r2SCAN+rVV10 predicts that Si3 Sn1 (Pmmn) has a volume of 23.3 Å³/atom.
r2SCAN meta-GGA predicts that a (110) slab of Al1 Co3 (Fm-3m) (5.9 Å thin film) has a surface energy of 2.23 J/m2.
r2SCAN meta-GGA predicts that a Hf substitutional on Sc (Hf_{Sc}) in Bi1 P1 Sc2 (R-3m) (substituted fraction x = 1/14) has a substitution energy of 0.83 eV.
DFT (PBEsol) gives neutral antisite Hg on the Na sublattice (Hg_{Na}) in Br4 Hg1 Na2 (Cmmm) (28-atom simulation cell, with respect to the elemental phases) a formation energy of 3.35 eV.
r2SCAN meta-GGA predicts that Al1 In3 Zr8 (Imm2) has a density of states within about 0.4 eV of the Fermi level of 0.919 states/eV per atom, a shear modulus (Hill average) of 51.57 GPa, a Young's modulus (Hill average) of 132.9 GPa, an energy of mixing from Zr2In and Zr2Al in the P63/mmc structure of 3.240 meV/atom, a Poisson's ratio (Hill average) of 0.289 and a longitudinal speed of sound in a polycrystal of 4.997 km/s.
r2SCAN meta-GGA gives Pd2 Se3 Sn1 (P-3m1) a density of states within about 0.4 eV of the Fermi level of 0.489 states/eV per atom.
PET-OMat-S (machine-learned potential) predicts that Ag1 Al2 Ni1 (Fm-3m) has a volume of 14.1 Å³/atom.
DFT (PBEsol) gives Mg5 S6 Sr1 (C2/m) a formation energy of -1.56 eV/atom.